[Pt(OH)4(H2O)2](aq) + C6H5N3(aq) = [Pt(C6H5N3)(OH)4(H2O)](aq) + H2O (ligand, in any protonation state: benzotriazole) was studied in ωB97M-V/SMD//B3LYP-D4 with 12 explicit outer waters (remark: not checked against measurements, and ωB97M-V/SMD's mean absolute error on binding constants is 2.5 log units), where its decimal logarithm of the equilibrium constant K at 25 °C equals 7.4 and its ΔrG° at 25 °C equals -42.3 kJ/mol. the equilibrium [Sb(OH)6]⁻ + C4H6O6 ⇌ [Sb(C4H4O6)(OH)4]⁻ + 2 H2O in aqueous solution (ligand, in any protonation state: L-tartrate) was studied in LC-ωPBE-D3(BJ)/SMD//B3LYP-D4 with no outer waters (remark: not checked against measurements, and ωB97M-V/SMD's mean absolute error on binding constants is 9.3 log units), where its decimal logarithm of the equilibrium constant K at 25 °C equals 10.2. the aqueous-phase complexation reaction TaO(OH)3(H2O)2 + C6H6O3 ⇌ Ta(C6H5O3)(OH)4 + 2 H2O (ligand, in any protonation state: maltolate) was studied in DLPNO-CCSD(T)/CBS//B3LYP-D4 plus ωB97M-V/SMD solvation with no outer waters (remark: not checked against measurements, and ωB97M-V/SMD's mean absolute error on binding constants is 9.3 log units), where its decimal logarithm of the equilibrium constant K at 25 °C equals 5.3.